When 15R-zinc sulfide is calculated with PBE, the D_calc is 4.01 g/cc, the energy relative to competing phases is -541 meV atom⁻¹ and the crystal binding energy relative to isolated atoms is 2.90 eV per atom. In the lab, ZnS (hexagonal, P63mc) shows a density of 4.09 g/cm³. In the lab, ZnS (phase not stated) shows a cohesive energy of 3.16 eV per atom.
When rhombohedral Ga₂Zr₄NbN₃ [R3m] is calculated with PBE, the total magnetic moment per atom is 0.00 μB per atom.